{"compound": "ordered In₀.₇₅Ga₀.₂₅Te₀.₅S₀.₅", "space_group": "P3m1", "method": "r2SCAN+D3(BJ)", "lattice constant a [Å]": 4.034, "lattice constant c [Å]": 16.87, "density [g/cm³]": 5.123, "mean distance to the nearest neighbour [Å]": 2.637, "shortest distance from In to its first shell of neighbours [Å]": 2.566, "longest distance from In to its first shell of neighbours [Å]": 2.781}
{"compound": "MgSnSi₂O₇", "space_group": "C2", "method": "r2SCAN meta-GGA", "calculated band gap [eV]": 4.4}
{"compound": "NiCuAl₄", "space_group": "P4/mmm", "system": "fixed PtCuAl₄ cell", "method": "DFT (PBE)", "density of states within about 0.2 eV of the Fermi level [states/eV per atom]": 0.362}
{"compound": "Ni4Bi3Sb", "space_group": "P-6m2", "method": "DFT (PBEsol)", "volume [Å³ per atom]": 18}
{"compound": "GaAl₆PAs₆", "space_group": "Cm", "method": "PET-MAD-S 1.6 (machine-learned potential)", "bulk modulus [GPa]": 69}
{"compound": "WPtS2Se2", "space_group": "P3m1", "method": "rev-vdW-DF2", "remark": "doubtful", "density of states within about 0.2 eV of the Fermi level [states/eV per atom]": 0.176}
{"compound": "ordered W₀.₂₅Mo₀.₇₅O₃", "space_group": "Pm", "method": "PBE0@PBE", "calculated band gap [eV]": 3.7}
{"compound": "Sc₂O₂Se", "space_group": "I4/mmm", "method": "DFT-LDA", "volume [Å³ per atom]": 14}
{"compound": "W₂MoSi₆", "space_group": "C222", "system": "(001) biaxial strain, ε = -2%", "method": "DFT (PBEsol)", "longest distance from W to its first shell of neighbours [Å]": 2.609, "strain normal to the (001) plane [%]": 1.339}
{"compound": "La₂CoZn₈", "space_group": "P4/mmm", "method": "DFT (PBE)", "largest spin moment on one atom [μB]": 0.820}
{"compound": "GdZrCo12P7", "space_group": "P-6", "method": "PBE+U", "magnetic moment [μB per atom]": 0.1}
{"compound": "TiO₂", "space_group": "Pbcn", "system": "fixed SnO₂ cell", "method": "DFT (PBEsol)", "lowest optical phonon at the zone centre (negative if imaginary) [cm⁻¹]": -203.3, "mean electronic relative permittivity": 7.355, "long-wavelength refractive index (mean over directions)": 2.712, "experiment": "unstrained TiO2 (phase not stated): refractive index = 2.58; unstrained TiO2 (rutile, P42/mnm): electronic permittivity = 7.33 (low temperature)"}
{"compound": "ordered Sc₀.₅Ga₀.₅N", "space_group": "P4/mmm", "system": "-2.4% uniaxial strain parallel to [100]", "method": "r2SCAN meta-GGA", "volume [Å³ per atom]": 10}
{"compound": "AuCu₂Sn", "space_group": "F-43m", "method": "SevenNet-l3i5 (machine-learned potential)", "lowest optical phonon at the zone centre (negative if imaginary) [cm⁻¹]": 65.13}
{"compound": "Li₂HOI", "space_group": "Pnma", "system": "[100]–[010] shear strain: +1.8%", "method": "DFT (PBE)", "lowest optical phonon at the zone centre (negative if imaginary) [cm⁻¹]": 29.99, "mean electronic relative permittivity": 2.766, "long-wavelength refractive index (mean over directions)": 1.663}
{"compound": "ordered In₁.₅Al₀.₅O₃", "space_group": "R3", "method": "MACE-MPA-0+D3(BJ) (machine-learned potential)", "lowest optical phonon at the zone centre (negative if imaginary) [cm⁻¹]": 130.6}
{"compound": "Mg₂ScV", "space_group": "Pmmm", "system": "non-spin-polarized", "method": "DFT (PBEsol)", "remark": "doubtful: it includes the strain energy of another functional's geometry", "energy relative to the ferromagnetic start [meV per V atom]": 311.3}
{"compound": "HgP₄", "space_group": "P2₁/c", "method": "DFT-LDA", "formation energy [eV per atom]": 0.0}
{"compound": "HfZrGe2O8", "space_group": "I-4m2", "method": "HSE06@PBE", "calculated smallest direct gap [eV]": 6.206}
{"compound": "KLiTaNbO6", "space_group": "R3", "method": "MACE-MPA-0 (machine-learned potential)", "volume [Å³ per atom]": 13}
{"compound": "Hf₂ZrSiO₈", "space_group": "Pmm2", "method": "DFT (PBEsol)", "volume [Å³ per atom]": 10}
{"compound": "ScNbSe₄", "space_group": "P-6m2", "method": "PBE+D3(BJ)", "formation energy [eV per atom]": -0.9}
{"compound": "Ti₂Si₃C₅", "space_group": "R3m", "system": "(0001) biaxial strain, ε = -2.4%", "method": "DFT (PBEsol)", "hole mass (harmonic mean over directions) [m_e]": 0.761, "energy relative to the unstrained cell [meV/atom]": 18.52, "mean in-plane stress, positive in tension [GPa]": -11.27}
{"compound": "ordered KSn₀.₅Ge₀.₅Cl₃", "space_group": "Pm", "system": "+1.5% (100) biaxial strain, out-of-plane dimension fixed", "method": "LAK", "remark": "doubtful", "hole mass (harmonic mean over directions) [m_e]": 0.917}